We ran ωB97M-V//PBE0-D3(BJ) on gaseous YCl and found that its ground-state spin multiplicity is 1.
We ran binary-encounter-Bethe (BEB) theory on Hartree-Fock orbitals with an ωB97M-V threshold on gaseous B(GeH3)Cl2 (name: dichloro(germyl)borane) (remark: not checked against measurements) and found that its peak total electron-impact ionization cross section is 12.1 Å² and its electron energy at the peak of the ionization cross section is 67 eV.
We ran LC-ωPBE-D3(BJ)/SMD//B3LYP-D4 on the splitting of the silicon model compound Si(OH)3-SiH2OH at the Si-Si bond by the OH⁻ anion in water (3 further explicit waters, etchant at 1 mol/L, associative path) (remark: this method missed its lab check; the change with temperature is unreliable) and found that its log10 of the Eyring rate per bond in s⁻¹ (80 °C, 1 mol/L of etchant) is 4.5.
We ran PBEsol ΔSCF on r2SCAN+rVV10 geometries on a C atom (bonded to 3 H and N; one of 6 alike) of intact adsorbed Al(NMe2)3 on p(2×2) asymmetric-dimer reconstruction of clean Si(100) (coverage 0.85 per nm²) (remark: its lab check passed, but had no case like this) and found that its core-level C 1s binding energy (from the vacuum level of the adsorbate-free surface, calibrated to one measured line) is 290.75 eV.